Calculated properties

Calculations on Ac3CeK3O8 in R-3m with r2SCAN yield a formation energy of -2.94 eV/atom.
Calculations on Au2MgY2 in P4/mbm with r2SCAN yield a mean Bader basin volume (Y) of 16.4 Å³, a mean Bader basin volume (Mg) of 13.1 Å³ and a mean Bader basin volume (Au) of 36.2 Å³.